First-principles data

Task: estimate the r2SCAN+rVV10//rev-vdW-DF2 result for the reaction Ni(CH2CHCH2)2* → Ni(CH2CHCH2)* + CH2CHCH2* on Al/Ni-terminated NiAl(110) precovered with 6.4 CH3 per nm² (0.94 nm² cell) (remark: the same calculation in rev-vdW-DF2 missed its lab check on clean surfaces' barriers; the barrier may be far too high, as the path may not begin at the reactant's lowest pose; the layer rearranges into a higher form than its reference, and a lower one may exist; it binds differently on the clean surface).
Answer: transition-state destabilisation relative to the clean surface, both energies referenced to the gas (positive = less stable) 1.39 eV

Q: What does r2SCAN+rVV10//rev-vdW-DF2 give for the reaction AlI3* → AlI2* + I* on Al/Sc-terminated Al3Sc(111) precovered with 3.0 (Cp) per nm² (2.03 nm² cell) (remark: the same calculation in rev-vdW-DF2 missed its lab check on clean surfaces' barriers; may include a further rebuilding of the surface; it binds differently on the clean surface; the clean surface's cell may differ in width)?
A: The transition-state destabilisation relative to the clean surface, both energies referenced to the gas (positive = less stable) is 1.76 eV.

Task: estimate the rev-vdW-DF2 result for the reaction Mo(CH2CHCH2)Cp(CO)2* + O* → MoCp(CO)2* + CH2CH(CH2)O* on Mo(110) precovered with 4.6 O per nm² (cell cross-section 1.75 nm^2) (remark: this method missed its lab check on clean surfaces' barriers; only an estimate, as no saddle converged; the clean surface's cell may differ in width; the clean surface's value is doubtful).
Answer: transition-state destabilisation relative to the clean surface, both energies referenced to the gas (positive = less stable) 1.05 eV

Task: estimate the RPBE//rev-vdW-DF2 result for the reaction chd* → cyclo[CH2CHCHCHCHCH]* + H* on Ru(0001) precovered with 4.9 C2H5 per nm² (1.02 nm² cell, chd: 1,3-cyclohexadiene) (remark: the layer has a lower arrangement that the search missed; the layer rearranges into a higher form than its reference, and a lower one may exist; the search may have missed a lower arrangement of the layer).
Answer: transition-state destabilisation relative to the clean surface, both energies referenced to the gas (positive = less stable) 2.64 eV

Q: What does RPBE//rev-vdW-DF2 give for the reaction Ir(EtCp)(cod)* → Ir(cod)* + (EtCp)* on Ir(111) precovered with 5.6 CO per nm² (1.61 nm² cell, cod: 1,5-cyclooctadiene) (remark: the barrier may be too high, as the path starts above the reactants' lowest state; DFT didn't follow the whole path; the clean surface's value is doubtful)?
A: The transition-state destabilisation relative to the clean surface, both energies referenced to the gas (positive = less stable) is 1.00 eV.

Task: estimate the RPBE//rev-vdW-DF2 result for the reaction Si2H6* → 2 SiH3* on Co/Si-terminated CoSi(100) precovered with 1.3 iPr-amd per nm² (1.56 nm² cell, iPr-amd: N,N'-diisopropylacetamidinate) (remark: the barrier may be too high, as the path starts above the reactants' lowest state; the clean surface's cell may differ in width).
Answer: transition-state destabilisation relative to the clean surface, both energies referenced to the gas (positive = less stable) 1.14 eV

Task: estimate the RPBE//rev-vdW-DF2 result for NH3* → NH2* + H* on Rh(111) precovered with 1.3 hfac nm⁻² (1.57 nm² cell, hfac: hexafluoroacetylacetonate) (remark: the clean surface's cell may differ in width).
Answer: transition-state destabilisation relative to the clean surface, both energies referenced to the gas (positive = less stable) -0.21 eV

Task: estimate the r2SCAN+rVV10//rev-vdW-DF2 result for the reaction NiCp(NO)* → Ni(NO)* + (Cp)* on Ni-terminated δ-Ni2Si(100) (axes b < a < c) precovered with 22.9 Ni per nm² (1.05 nm² cell) (remark: the same calculation in rev-vdW-DF2 missed its lab check on clean surfaces' barriers; the saddle has no imaginary mode on a rigid slab; may include the slab's own magnetism; the clean surface was searched harder than the layer).
Answer: transition-state destabilisation relative to the clean surface, both energies referenced to the gas (positive = less stable) -1.67 eV

Q: What does r2SCAN+rVV10//rev-vdW-DF2 give for the reaction AlH(CH3)2* → AlH(CH3)* + CH3* on the Al/Ir termination of IrAl(110) precovered by PF3 at 2.9 per nm² (cell cross-section 1.02 nm^2) (remark: the same calculation in rev-vdW-DF2 missed its lab check on clean surfaces' barriers; the layer rearranges into a higher form than its reference, and a lower one may exist; the clean surface was searched harder than the layer)?
A: The transition-state destabilisation relative to the clean surface, both energies referenced to the gas (positive = less stable) is 0.21 eV.

Task: estimate the rev-vdW-DF2 result for MoBr4* dissociation into MoBr3* and Br* on Si-terminated Mo3Si(110) with 7.4 preadsorbed Cl atoms per nm² (cell cross-section 1.35 nm^2) (remark: this method missed its lab check on clean surfaces' barriers; the layer rearranges into a higher form than its reference, and a lower one may exist; it binds differently on the clean surface).
Answer: transition-state destabilisation relative to the clean surface, both energies referenced to the gas (positive = less stable) 2.88 eV

Q: What does RPBE//rev-vdW-DF2 give for the reaction SiH3CH3* → SiH2CH3* + H* on Si-terminated CoSi2(111) precovered with 2.7 Me-amd per nm² (1.49 nm² cell, Me-amd: N,N'-dimethylacetamidinate) (remark: the layer has a lower arrangement that the search missed; counts from the reactant's rearranged layer; the top may be too high, as its layer is in a higher form than the reactant's; the clean surface's cell may differ in width; it binds differently on the clean surface)?
A: The transition-state destabilisation relative to the clean surface, both energies referenced to the gas (positive = less stable) is 1.12 eV.